DFT results

monoclinic InGaAlSb$_3$(010) (#8), film 6.6 angstroms in thickness / r2SCAN meta-GGA / ionization energy 4.9 eV
tiemannite (mercuric selenide), (110)-oriented surface, film 15.5 angstroms in thickness / DFT (PBEsol) / ionization energy 5.3 eV; vs observed: HgSe (F-43m): ionisation energy 5.8 eV (photoelectric threshold)
HfZrO4 (Cmmm), (100) surface, 10.3 Å film / HSE06 hybrid DFT / ionization energy 8.0 eV
hexagonal indium(II) telluride (#187), free-standing 2D crystal, 2 layers thick / PBE+D3 (remark: doubtful) / ionization energy 5.0 eV
ZrO2 (P42/nmc), (100) surface, 9.0 Å film / DFT (PBEsol) / ionization energy 5.2 eV
Sb2SeTe2 (R3m), sheet, 3 layers / vdW-DF-cx (remark: doubtful) / ionization energy 5.4 eV
KNa2Cl3 (Immm), (010) surface, 14.8 Å film / r2SCAN+D3(BJ) / ionization energy 6.7 eV
trigonal GaAlP$_2$(11-20) (#156), film 5.7 angstroms in thickness / PBE+D3(BJ) / ionization energy 5.7 eV